{"formula": "monoclinic HfO2", "case": "S-for-O substitution, charge -1, spin 1/2, on the O site with 3 Hf at a mean 2.08 Å, about C1 symmetry, nucleus: O with 4 Hf at 2.13 to 2.27 Å, 2.14 Å from the atom with the most spin", "xc": "DD-PBE0 on HSE06 geometries", "isotropic ¹⁷O hyperfine coupling a [MHz]": 0.54, "axial ¹⁷O hyperfine coupling b (A∥ = a + 2b) [MHz]": -6.14, "quadrupole coupling eQVzz/h of ¹⁷O [MHz]": -0.34, "net spin on the atom (in its Voronoi cell) [electrons]": 0.075}
{"formula": "quartz (SiO2)", "sg": "P3_221", "case": "Ge-for-Si substitution complexed with the H interstitial, charge 0, spin 1/2, about C1 symmetry, nucleus: O with 1 Si at 1.62 Å and 1 Ge at 1.80 Å, 1.8 Å from the atom with the most spin", "xc": "PBEsol on HSE06 geometries", "remark": "this charge is never the stable one", "isotropic ¹⁷O hyperfine coupling a [MHz]": -55.8, "axial ¹⁷O hyperfine coupling b (A∥ = a + 2b) [MHz]": -18.8, "quadrupole coupling eQVzz/h of ¹⁷O [MHz]": -5.07, "net spin on the atom (in its Voronoi cell) [electrons]": 0.113}